DFT results

At the HSE06 level, a substitutional chlorine impurity (Cl_O) in amorphous In-Ga-Zn-O of composition In:Ga:Zn = 4:1:1 (fourfold-coordinated O site, originally 2.00 Å from Ga, 2.07 Å from Zn, 2.27 and 2.30 Å from two In) (remark: a learned potential made the glass; not checked against measurements; one site in one model) shows an energy change on filling the oxygen vacancy from ½Cl$_{2}$ (charge +2 before and +1 after, Fermi level at the conduction band edge, negative if favourable) of -1.11 eV. According to transition-state theory on HSE06-D3(BJ)//r2SCAN+rVV10, the ligand transfer F* + Ga(CH3)3 → CH3* + GaF(CH3)2, which hands CH3 to a top Si atom (originally bonded to 3 O and 1 F) on amorphous SiO$_{2}$ with 4.1×10¹⁴ F atoms/cm² (periodic surface cell, 1.45 nm² in area) (remark: r2SCAN+rVV10 missed its lab check on barriers; one patch of a glass that a learned potential made; the surface is metastable, as it has a lower form) has a log10 r (r in s⁻¹ per free site) from the gas phase at 1 Torr, 150 °C of -11.4, a log10 r (r in s⁻¹ per free site) from the gas phase at 1 Torr, 250 °C of -9.4, a log10 r (r in s⁻¹ per free site) from the gas phase at 1 Torr, 350 °C of -8.1, a log10 k$_{ads}$→TS (s⁻¹) at 150 °C, adsorbed state as reactant of -6.8, a log10 k$_{ads}$→TS (s⁻¹) at 250 °C, adsorbed state as reactant of -3.6 and a log10 k$_{ads}$→TS (s⁻¹) at 350 °C, adsorbed state as reactant of -1.3. At the HSE06 level, B on Al's site next to B on Al's site in wurtzite AlN (space group P63mc) (charge +1, spin 1/2, about C1 symmetry, nucleus: N with 1 B at 1.66 Å and 3 Al at 1.93 to 1.95 Å, 2.49 Å from the atom with the most spin) shows a spin-up minus spin-down p occupation in the atom's PAW sphere of 0.060 electrons. According to r2SCAN+rVV10, Ho-substituted m-phase ZrO$_{2}$ (P21/c) with a Ho cation fraction of 6.25% and a compensating O-vacancy fraction of 1.56% (0 GPa, Zr$_{30}$Ho$_{2}$O$_{63}$ quasirandom supercell, single configuration) (remark: not checked against measurements) has an average high-frequency dielectric constant ε$_{∞}$ of 4.79. According to r2SCAN+rVV10, the band of the symmetric Sn-H stretch of SnH2 bonded to Ge (one mode per cell) at the reacting site after the step SnH4(g) → SnH3* + H* (at neighbouring atoms of two dimers in one row (bare Si and bare Ge)) on clean Si(001)-2×1 (2.4 nm² cell) (remark: not checked against measurements; the product may have lower forms) has an out-of-plane IR intensity per cell of 63 km/mol. At the RPBE on rescaled r2SCAN geometries level, a substrate-free layer, 0.83 nm thick, parallel to the (110) plane of hafnium silicide HfSi$_{2}$ (space group #63) (atomic layers: 14, termination: Si on both faces, as-cut spacing to next Si layer: 0.38 Å) shows a N(E$_{F}$) of 0.346 states/(eV atom). According to PBEsol on HSE06 geometries, the model's 12 Hf atoms bonded to seven O in the amorphous HfO2 in a stack of HfO$_{2}$/SiO$_{2}$ gate stack on Si(001) (remark: atoms' shifts narrowly missed their lab check; one small model of the interface; the frozen core made Hf's shifts 21% too large in test molecules) has a mean Hf 4f chemical shift (initial state) from the average binding energy in the bulk-like region of the amorphous HfO$_{2}$ of -0.02 eV, an initial-state Hf 4f XPS shift (minimum, referenced to the average peak position inside the amorphous HfO$_{2}$ film) of -0.32 eV and a max initial-state ΔE$_{B}$(Hf 4f) relative to the average E$_{B}$ inside the amorphous HfO$_{2}$ of 0.38 eV. At the r2SCAN on HSE06 geometries level, a Nb-on-Hf substitution complexed with F at an interstitial site in monoclinic HfO$_{2}$ (charge +1, spin 1/2, about C1 symmetry, nucleus: O with 3 Hf at 2.06 to 2.15 Å and 1 O at 2.23 Å, 2.23 Å from the atom with the most spin) (remark: in a test radical the isotropic part was over 25% off the all-electron value) shows an isotropic hyperfine parameter a for ¹⁷O of -57.8 MHz and an anisotropic ¹⁷O hyperfine coupling constant b (A∥ = a + 2b) of -34.5 MHz. At the harmonic transition-state theory on rev-vdW-DF2 level, the step HCHO* → CH$_{2}$* + O* on hfac-precovered Rh(111) (1.3 hfac/nm²) (1.57 nm² cell, hfac: hexafluoroacetylacetonate) (remark: this method missed its lab check on clean surfaces' barriers) shows a log10(k$_{1}$/s⁻¹), forward step, T = 200 °C of 2.1, a log10(k$_{1}$/s⁻¹), forward step, T = 300 °C of 4.1, a log10(k$_{1}$/s⁻¹), forward step, T = 400 °C of 5.5 and a lg(k$_{rev}$/s⁻¹) at 300 °C, site-normalised, unit coverages of 1.2. According to HSE06 on r2SCAN geometries, an In atom (bonded to 5 O at 2.07 to 2.19 Å) in amorphous oxide with a metal composition of In:Ga:Zn = 1:2:1 (pristine structure from quench run 7) (remark: such values missed their lab check, which had only other elements; a learned potential made the glass; the sign means little, as η is near 1) has a ¹¹⁵In quadrupolar coupling constant C_Q of -277 MHz. At the PBEsol on HSE06 geometries level, an Al-on-Zr substitution complexed with a Ta-on-Zr substitution in monoclinic O$_{2}$Zr (charge -1, spin 1/2, about C1 symmetry, nucleus: O with 3 Zr at 2.14 to 2.26 Å and 1 Ta at 2.21 Å, 2.21 Å from the atom with the most spin) shows an isotropic hyperfine parameter a for ¹⁷O of 2.90 MHz, an anisotropic ¹⁷O hyperfine coupling constant b (A∥ = a + 2b) of -1.82 MHz, a ¹⁷O quadrupole coupling constant of -1.49 MHz and a spin density integrated over the atom's Voronoi cell of 0.033 electrons. According to HISS, S on a lattice site in cubic diamond (C) (spin-polarized, total moment 1 μB at charge state +1 and 0 μB at charge state 0) (remark: such values missed their lab check) has a photon energy of vertical emission on electron capture at charge +1, if radiative of 1.07 eV, a vertical photoionization energy for electron emission from charge state 0 of 2.33 eV, a vertical emission energy for radiative capture of a hole by the defect in charge state 0 of 3.69 eV and an optical ionization energy (vertical) for hole detrapping from charge +1 of 4.95 eV. At the r2SCAN level, an O atom (bonded to 1 In and 2 Ga; to 2 In and 2 Ga without the defect; 3.39 Å from the defect) at interstitial H (charge -1; as a hydroxyl; nearest metals Ga at 2.4 Å, Zn at 2.4 Å, In at 2.5 Å, In at 2.8 Å and Ga at 3.3 Å) in amorphous InGaZnO4 (cooled at 3 K/ps) (remark: such values missed their lab check; a learned potential made the glass; it may ionize in a larger cell; metals trap two of the electrons, and in HSE06 such forms are almost never as stable as charge +1; includes a lasting rearrangement of the glass) shows a ¹⁷O C_Q of 5.22 MHz and a quadrupolar asymmetry of 0.42. At the r2SCAN level, an O vacancy with added N near the interface of amorphous Al2O3 on amorphous InGaZnO4 (6.6 Å into the amorphous InGaZnO4 from interface 2) (remark: one site in one model; a lower structure may be missing; the defect moves or rebonds away from this site; includes a wider rearrangement of the stack; an unsure charge correction; not checked against measurements) shows a binding energy of N relative to a free N atom (positive if bound), Fermi level at the VBM of amorphous InGaZnO$_{4}$ of 6.08 eV and a binding energy with respect to atomic N (positive = exothermic binding) at E$_{F}$ = E$_{V}$ + E$_{g}$/2 of amorphous InGaZnO$_{4}$ of 3.82 eV. At the r2SCAN level, a Si vacancy near the SiO$_{2}$/relaxed Si$_{0.5}$Ge$_{0.5}$(001) interface (d = 4.9 Å from interface 2 into Si$_{0.5}$Ge$_{0.5}$, Ge_2Si_2 coordination, Fermi level at the Si$_{0.5}$Ge$_{0.5}$ valence-band maximum, Si reference) (remark: one site in one model; a nearby site is lower; a lower state of another sort isn't counted; not checked against measurements) shows a formation energy of the -1 charge state of 3.04 eV. At the LDA level, an antiparallel bilayer in AbC AcB stacking made of CdI$_{2}$-type ZnBr$_{2}$ lying on SnSe$_{2}$ (atomic planes listed from the bottom, A/B/C for anions, layers strained to share one in-plane unit cell) (remark: not checked against measurements) shows a VB edge position relative to E$_{vac}$ on the upper side of -5.817 eV and a vacuum-aligned CBM (top-side vacuum reference) of -5.163 eV.